{"compound": "bismuth tetratitanate", "space_group": "C2/c", "method": "DFT-r2SCAN", "mass-specific isochoric heat capacity at 298 K [J/(g K)]": 0.417}
{"compound": "NiGeF6", "space_group": "R-3", "method": "r2SCAN+U", "mass-specific isochoric heat capacity at 298 K [J/(g K)]": 0.646}
{"compound": "SrGeB2O6", "space_group": "R-3", "method": "DFT-r2SCAN", "mass-specific isochoric heat capacity at 298 K [J/(g K)]": 0.556}
{"compound": "LiAuI4", "space_group": "P21/c", "method": "r2SCAN+rVV10", "mass-specific isochoric heat capacity at 298 K [J/(g K)]": 0.204}
{"compound": "ZnCdSeS", "space_group": "P3m1", "method": "DFT-r2SCAN", "mass-specific isochoric heat capacity at 298 K [J/(g K)]": 0.324}
{"compound": "gibbsite (ATH)", "method": "r2SCAN+rVV10", "mass-specific isochoric heat capacity at 298 K [J/(g K)]": 1.09}
{"compound": "Rb6O2Se", "space_group": "P31m", "method": "r2SCAN+rVV10", "mass-specific isochoric heat capacity at 298 K [J/(g K)]": 0.347}
{"compound": "Zr2Ni2InBi intermetallic", "space_group": "I-42d", "method": "DFT-r2SCAN", "mass-specific isochoric heat capacity at 298 K [J/(g K)]": 0.227}
{"compound": "magnesium zirconium sulfide (Mg6ZrS8)", "space_group": "Fm-3m", "method": "DFT-r2SCAN", "mass-specific isochoric heat capacity at 298 K [J/(g K)]": 0.685}
{"compound": "RbAuI3", "space_group": "C2/m", "method": "r2SCAN+rVV10", "mass-specific isochoric heat capacity at 298 K [J/(g K)]": 0.185}
{"compound": "strontium iron fluoride (Sr2FeF6)", "space_group": "P2_1/c", "method": "r2SCAN+U", "mass-specific isochoric heat capacity at 298 K [J/(g K)]": 0.580}
{"compound": "scandium zirconium oxide (Sc2Zr5O13)", "space_group": "R3", "method": "DFT-r2SCAN", "mass-specific isochoric heat capacity at 298 K [J/(g K)]": 0.502}
{"compound": "potassium barium manganese oxide (KBaMnO4)", "space_group": "Pnma", "method": "r2SCAN+U", "mass-specific isochoric heat capacity at 298 K [J/(g K)]": 0.478}
{"compound": "dibismuth triselenide", "space_group": "P2_1/m", "method": "r2SCAN+rVV10", "mass-specific isochoric heat capacity at 298 K [J/(g K)]": 0.186}
{"compound": "SnHPO3", "space_group": "Cc", "method": "r2SCAN+rVV10", "mass-specific isochoric heat capacity at 298 K [J/(g K)]": 0.466}
{"compound": "holmium oxysulfide", "space_group": "P-3m1", "method": "DFT-r2SCAN", "mass-specific isochoric heat capacity at 298 K [J/(g K)]": 0.266}
{"compound": "monoclinic sodium metathioantimonite", "method": "DFT-r2SCAN", "mass-specific isochoric heat capacity at 298 K [J/(g K)]": 0.448}
{"compound": "lanthanum orthoantimonate", "space_group": "C2/c", "method": "DFT-r2SCAN", "mass-specific isochoric heat capacity at 298 K [J/(g K)]": 0.357}
{"compound": "barium gadolinium telluride (BaGd2Te4)", "space_group": "Pnma", "method": "r2SCAN+rVV10", "mass-specific isochoric heat capacity at 298 K [J/(g K)]": 0.178}
{"compound": "Al3O3N", "space_group": "R-3m", "method": "DFT-r2SCAN", "mass-specific isochoric heat capacity at 298 K [J/(g K)]": 0.770}
{"compound": "potassium lithium titanium arsenide (K2LiTiAs2)", "space_group": "Ibam", "method": "r2SCAN+rVV10", "mass-specific isochoric heat capacity at 298 K [J/(g K)]": 0.494}
{"compound": "thallium thulium sulfide (TlTmS2)", "space_group": "R-3m", "method": "r2SCAN+rVV10", "mass-specific isochoric heat capacity at 298 K [J/(g K)]": 0.216}
{"compound": "ZnN4H8Cl2", "space_group": "C2/m", "method": "r2SCAN+rVV10", "mass-specific isochoric heat capacity at 298 K [J/(g K)]": 0.847}
{"compound": "sodium nickel oxide (Na2NiO2)", "space_group": "Cmc2_1", "method": "r2SCAN+U", "mass-specific isochoric heat capacity at 298 K [J/(g K)]": 0.740}